amorphous SiO2 with 4.1 OH per nm², reaction [CHO2]* + HfCp(NMe2)3 → NMe2* + [CHO2]Hf(C5H5)(NMe2)2 (HfCp(NMe2)3 = (cyclopentadienyl)tris(dimethylamido)hafnium) at a full inhibitor layer of HCOOH (bound by HCOOH + OH* → CHO2* + H2O; 4.1 per nm²), less one molecule per cell,, 1.45 nm² cell, gas at 10 Pa by transition-state theory on ωB97M-V//r2SCAN+rVV10 (remark: not checked against measurements; from a constrained structure, not a true saddle; one patch of a glass that a learned potential made; the separated products may be too high; the slab has a lower form; with estimated vibrations) → log10 of the net rate per site in s⁻¹, ignoring competing reactions (150 °C) -0.8, log10 of the net rate per site in s⁻¹, ignoring competing reactions (250 °C) -1.6, log10 of the net rate per site in s⁻¹, ignoring competing reactions (350 °C) -2.1
amorphous indium gallium zinc oxide with an atomic ratio of In:Ga:Zn = 1:3:2, O atom (bonded to 3 In and 1 Zn; 3.98 Å from the defect) at an O vacancy holding two H (charge 0; as two H on metals; the missing O was bonded to 1 In, 1 Ga and 2 Zn; nearest metals Zn at 1.7 Å, Ga at 1.9 Å, Zn at 2.3 Å, In at 2.4 Å and Zn at 3.5 Å) by LAK on r2SCAN geometries (remark: such values missed their lab check; a learned potential made the glass) → quadrupole coupling C_Q of ¹⁷O 1.54 MHz
fluorinated α-Al2O3(0001), with 15.3 F per nm², reaction Al* + 3 F* + 2 SiI4(g) → Al vacancy + AlFI2(g) + 2 SiFI3(g) at a top Al atom (originally bonded to 3 O and 3 F), 1.37 nm² cell by RPBE//r2SCAN+rVV10 (remark: r2SCAN+rVV10 missed its lab check on which materials etch) → overall reaction energy per atom removed 2.04 eV
loss of one Cl atom from adsorbed Al(CH<sub>3</sub>)Cl to the Al/Ni-terminated NiAl(110) surface, leaving Al(CH<sub>3</sub>)* and Cl* by harmonic transition-state theory on rev-vdW-DF2 (remark: this method missed its lab check on barriers; no saddle was found on the path) → log10 of the forward rate constant in s⁻¹ (200 °C) 9.0, log10 of the forward rate constant in s⁻¹ (300 °C) 9.8, log10 of the forward rate constant in s⁻¹ (400 °C) 10.4
monoclinic P21/c ZrO<sub>2</sub> with 9.38% cation-site Co doping and 4.69% of O sites vacant for charge compensation, cell and ions relaxed to zero stress, single Zr<sub>29</sub>Co<sub>3</sub>O<sub>61</sub> SQS cell by r2SCAN+rVV10 (remark: not checked against measurements) → energy relative to the polar Pca21 phase -35.7 meV per formula unit
adatom of Au on free-standing monolayer WS2 (2H) under 2% biaxial compression by hybrid DFT (HSE06) (remark: not checked against measurements) → binding energy of the free neutral atom to the sheet (positive if bound) 0.37 eV
loss of one Cl atom from adsorbed SiCl<sub>3</sub>I to the Co/Si-terminated CoSi(100) surface, leaving SiCl<sub>2</sub>I* and Cl* by RPBE//rev-vdW-DF2 (remark: DFT didn't follow the whole path) → energy of the transition state relative to the gas-phase reactant 0.37 eV
Si–C cleavage reaction Si(OH)<sub>3</sub>–CH<sub>3</sub> + 2 HF in water (cluster model of low-k OSG), 3 extra explicit H2O, [preassociated etchant] = 1 M, associative mechanism by LC-ωPBE-D3(BJ)/SMD//B3LYP-D4 (remark: this method missed its lab check) → Gibbs energy barrier at 25 °C (largest rise from the reactants or any minimum reached first) 169.6 kJ/mol, log10 of the Eyring rate per bond in s⁻¹ (25 °C, 1 mol/L of preassociated etchant) -16.9
amorphous InGaZnO4 (cooled at 3 K/ps), In atom (bonded to 7 O; to 6 O without the defect; 3.65 Å from the defect) at an O vacancy (charge 0; the missing O was bonded to 2 Ga and 1 Zn; nearest metals Ga at 1.4 Å, Zn at 1.4 Å, Ga at 2.1 Å, Zn at 3.5 Å and Zn at 3.6 Å) by DFT (r2SCAN) (remark: not checked against measurements; a learned potential made the glass; with the core hole its sign may differ) → initial-state In 1s binding-energy shift (relative to its element's mean in the defect-free film) 0.08 eV, initial-state In 1s binding-energy shift (relative to the same atom without the defect) -0.12 eV
rock salt titanium nitride in Fm-3m, F on the N site next to a N vacancy, most stable configuration on the diffusion path by DFT (PBEsol) (remark: a rival form or path lies close; not checked against measurements) → lowest principal value of the elastic dipole (positive if it expands the crystal) 5.8 eV, middle principal value of the elastic dipole (positive if it expands the crystal) 7.0 eV, highest principal value of the elastic dipole (positive if it expands the crystal) 8.2 eV
the reaction CH3CH2CH2* → CH3CHCH2* + H* on Si-terminated Mo3Si(110) by harmonic transition-state theory on rev-vdW-DF2 (remark: this method missed its lab check on barriers) → log10 of the forward rate constant in s⁻¹ (200 °C) 2.6, log10 of the forward rate constant in s⁻¹ (300 °C) 4.4, log10 of the forward rate constant in s⁻¹ (400 °C) 5.7, log10 of the backward rate constant in s⁻¹ (300 °C, per site at unit coverages) 10.4
Sn-site Sb in free-standing SnO single layer by dielectric-dependent range-separated hybrid r2SCAN (remark: a further charge may be stable) → most stable charge with Fermi level in mid gap 1 e, highest stable charge 1 e, lowest stable charge -2 e
the reaction SiI3CH2CHCH2* → SiI2CH2CHCH2* + I* on Si-terminated MnP-type RhSi(011) (axes b < a < c) by r2SCAN+rVV10//rev-vdW-DF2 (remark: the same calculation in rev-vdW-DF2 missed its lab check) → activation barrier from the adsorbed reactant 0.96 eV, energy of the transition state relative to the gas-phase reactant -0.68 eV
the gas-phase dissociation CHF2Br⁺ → CHF2⁺ + Br by ωB97M-V//ωB97X-D3(BJ) (remark: not checked against measurements) → dissociation energy at 0 K 0.63 eV
copper in Fm-3m, strained along the (100) plane normal, no lateral cell relaxation by DFT (r2SCAN) → longitudinal modulus (at small strain) 202 GPa
planar-constrained hexagonal h-GaN with 50% of the cations replaced by Sc, pinned to the wurtzite polymorph's (0001) surface mesh, biaxial in-plane strain of -2%, cation disorder from a single Ga<sub>24</sub>Sc<sub>24</sub>N<sub>48</sub> SQS by r2SCAN+rVV10 → volume per cation site 22.95 Å³, c/a ratio 1.454, mean in-plane stress (positive if tensile) -28.6 GPa
product complex of the gas-phase protolysis Mo(CH2CHCH2)Cp(CO)2 + N2H4 → Mo(CH2CHCH2)(NH2NH)(CO)2 + CpH, S = 0 by PBE0-D3(BJ)//ωB97X-D3(BJ) (remark: not checked against measurements) → enthalpy at 298 K relative to the separated reactants 97.1 kJ/mol
clean Ir(111), F atom (bonded to C; one of 3 alike) of intact adsorbed CF3COOH, coverage = 0.98/nm2 by r2SCAN ΔSCF on r2SCAN+rVV10 geometries (remark: not checked against measurements) → core-level F 1s binding-energy shift (relative to F bonded to C in gaseous CF3COOH, after adding the adsorbate-free surface's work function) -2.13 eV, initial-state part of the F 1s shift (relative to F bonded to C in gaseous CF3COOH, after adding the adsorbate-free surface's work function) -0.13 eV, final-state (screening) part of the F 1s shift (relative to F bonded to C in gaseous CF3COOH, after adding the adsorbate-free surface's work function) -2.00 eV
enol of 2,4-pentanedione on the clean ruthenium (0001) surface, molecular adsorption, coverage 0.99 nm⁻² by r2SCAN+rVV10 → deformation energy of the surface 0.29 eV, deformation energy of the adsorbate 1.40 eV, interaction energy of the deformed adsorbate and surface -3.83 eV, nonlocal dispersion term of the adsorption energy -0.82 eV
Zn solute at the Σ11 (332)/[1-10] symmetrical tilt grain boundary of bcc Mo, 0.93 nm² per solute atom by RPBE (remark: only its sign in r2SCAN was checked against measurements) → Rice-Wang change in the work of separation per solute atom (negative if embrittling) (solute at its most stable site on either fracture surface) -0.93 eV
dissociative electron capture by gaseous H<sub>2</sub>S<sub>2</sub> to give HSS + H⁻, parent molecule: disulfane by B2GP-PLYP-D3(BJ)//ωB97X-D3(BJ) (remark: not checked against measurements) → thermochemical threshold energy at 0 K 2.48 eV
aqueous cleavage of the Si-Si bond of SiH(OH)-SiH2 in the ring SiH(OH)(SiH2)3 (a cluster model of amorphous silicon) by F⁻, 3 extra explicit H2O, [etchant] = 1 M, associative pathway by DLPNO-CCSD(T)/CBS//B3LYP-D4 plus ωB97M-V/SMD solvation (remark: this method missed its lab check; the change with temperature is unreliable) → log10 of the Eyring rate per bond in s⁻¹ (80 °C, 1 mol/L of etchant) 5.0
GaAl<sub>7</sub>N<sub>8</sub> in Cm, Zn on the Ga site, ordered compound, μ<sub>i</sub> set to the pure elements by hybrid DFT (HSE06) (remark: a lower state may be missing; not checked against measurements) → formation energy with Fermi level in mid gap 1.41 eV, most stable charge with Fermi level in mid gap -1 e, formation energy with Fermi level at valence band top (charge +1) 3.00 eV, formation energy with Fermi level at valence band top (charge 0) 3.16 eV, formation energy with Fermi level at valence band top (charge -1) 4.02 eV
the gas-phase abstraction ZnCl2 + SiCl3 → ZnCl + SiCl4 by transition-state theory with Eckart tunneling on ωB97M-V//ωB97X-D3(BJ) → log10 of the rate constant in cm³ molecule⁻¹ s⁻¹ (100 °C, high-pressure limit) -16.1, log10 of the rate constant in cm³ molecule⁻¹ s⁻¹ (200 °C, high-pressure limit) -15.6, log10 of the rate constant in cm³ molecule⁻¹ s⁻¹ (300 °C, high-pressure limit) -15.3, log10 of the rate constant in cm³ molecule⁻¹ s⁻¹ (400 °C, high-pressure limit) -15.0
a free-standing (001) film of 6 cation layers cut from monoclinic (P21/c) HfO2, with 2 × (O replaced by NH) on each face per 26 Å² cell by HSE06 on r2SCAN+rVV10 geometries (remark: not checked against measurements) → surface energy (mean of both faces, relative to the crystal and free NH3 and H2O at 0 K) 2.77 J/m², energy relative to the bulk monoclinic (P21/c) phase and free NH3 and H2O at 0 K 759.6 meV per cation, energy change from the bare film (per O replaced by NH, taking up NH3 and giving off H2O, negative if favorable) 0.952 eV
aqueous cleavage of the Si-N bond of Si(OH)3-NHSiH3 (a cluster model of silicon nitride) by HO2⁻ (keeping its O-O bond), 3 extra explicit H2O, [etchant] = 1 M, associative pathway by ωB97M-V/SMD//B3LYP-D4 (remark: this method missed its lab check) → Gibbs energy of the reactant complex relative to the separated reactants (25 °C) -13.0 kJ/mol, Gibbs energy of the first transition state relative to the separated reactants (Si-O forms, 25 °C) 30.0 kJ/mol, Gibbs energy of the first intermediate relative to the separated reactants (adduct, 25 °C) 6.2 kJ/mol, Gibbs energy of the second transition state relative to the separated reactants (H transfer, 25 °C) 39.0 kJ/mol, Gibbs energy of the second intermediate relative to the separated reactants (adduct, 25 °C) 22.1 kJ/mol, Gibbs energy of the third transition state relative to the separated reactants (H transfer, 25 °C) 28.3 kJ/mol
o-ZrO<sub>2</sub> (Pca2₁, polar) with 3.12% of O sites vacant and uncompensated, zero external stress, Zr<sub>32</sub>O<sub>62</sub> periodic cell, one domain, index 1 for the long axis and 3 for the polar axis, pointing along P relative to fluorite by r2SCAN+rVV10 (remark: not checked against measurements) → elastic constant C11 371 GPa, elastic constant C22 370 GPa, elastic constant C33 335 GPa, elastic constant C23 117 GPa, elastic constant C13 108 GPa, elastic constant C12 149 GPa
single H adatom on a freestanding 1T-ZrSe<sub>2</sub> monolayer by rev-vdW-DF2 (remark: a shallow level, mostly set by the cell's size; depends on the cell's size; such values missed their lab check) → transition level above valence band (+1/0) 0.29 eV, transition level below conduction band (+1/0) 0.17 eV, transition level relative to the vacuum level (+1/0) -5.48 eV
N3≡Ga• dangling bond near the Al<sub>2</sub>O<sub>3</sub>/Al<sub>0.25</sub>Ga<sub>0.75</sub>N(0001) interface, Al<sub>2</sub>O<sub>3</sub>/Al<sub>0.25</sub>Ga<sub>0.75</sub>N interface 1, gallium-polar (0001) orientation of the Al<sub>0.25</sub>Ga<sub>0.75</sub>N, 0.8 Å into the Al<sub>0.25</sub>Ga<sub>0.75</sub>N by hybrid DFT (HSE06) (remark: one site in one model) → net spin moment (charge state -1) 0.00 μB, length of the Ga atom's shortest bond, to N (charge state -1) 2.126 Å, intrinsic atomic orbital (IAO) charge of the Ga atom (charge state -1) 0.32 e
gas-phase reaction Al(N(CH3)2)2(hfac) → AlH(N(CH3)2)(hfac) + CH3NCH2, hfac: hexafluoroacetylacetonate by transition-state theory on CCSD(T)//PBE0-D3(BJ) with Lindemann falloff (remark: the same calculation in ωB97M-V missed its lab check on main-group rates) → log10 of the rate constant in s⁻¹ (300 °C, in 100 Pa of N2) -7.5
diamond cubic silicon in Fd-3m, Al on a lattice site next to interstitial C, charge 0, C2v symmetry, atom: the defect's C, with 2 Si and 1 Al as neighbours by DFT (r2SCAN) → on-site force constant (stiffest axis, with all other atoms held) 33.5 eV/Å², on-site force constant (middle axis, with all other atoms held) 19.1 eV/Å², on-site force constant (softest axis, with all other atoms held) 3.16 eV/Å²
zinc-blende SiGe in F-43m, Cr on Si's site, an ordered alloy, net spin 2 μB at charge 0 and 3 μB at charge -1 by DD-r2SCAN (remark: may be a broken-symmetry spin state; such values missed their lab check) → emission width at 0 K (electron capture at charge 0) 0.08 eV, emission width at 0 K (hole capture at charge -1) 0.10 eV